DFT results

A Ti_{In} center (6-fold site) in Pd2In3 (P-3m1, #164) (1 of 18 replaced) was studied in HSE, where its D(E) averaged from about 0.4 eV below to about 0.4 eV above EF equals 0.292 states/eV per atom. Y6C3Br4Cl2 (P-1) was studied in HSE06+D3, where its mean atomic volume equals 23.4 Å³/atom. Within r2SCAN+D3(BJ), a sheet of MoReS3Te (Pmn21) (2 layers) is found to have a cleavage energy Ecl of 0.51 J/m². A neutral Sc-on-Mn antisite in ScMnAlS4 (Imma) (28-atom cell) was studied in GGA-PBEsol (remark: doubtful: the moment doesn't fit the electron count, so bands are partly filled on this k-mesh), where its D(E) averaged from about 0.4 eV below to about 0.4 eV above EF equals 0.189 states/eV per atom, its near-EF spin polarization equals -1.47 %, its net spin magnetisation per cell equals 4.821 μ_B and its largest local magnetic moment (spin contribution) equals 4.156 μ_B. The (110) surface of LaBi2Sb2 (Cmcm) (8.8 Å film) was studied in HSE, where its workfunction equals 3.66 eV. ThSi2-type yttrium disilicide(110) surface (thickness t = 13.8 Å) was studied in r²SCAN, where its surface energy equals 0.76 J/m². MnAu2Zn(110) surface (Fm-3m, #225) (thickness t = 8.9 Å) was studied in MACE-MPA-0 (machine-learned potential), where its surface energy equals 0.79 J/m². Within PBEsol+SOC, hafnium monoxide (P-62m, #189) is found to have a D(E) averaged from about 0.4 eV below to about 0.4 eV above EF of 0.062 states/eV per atom.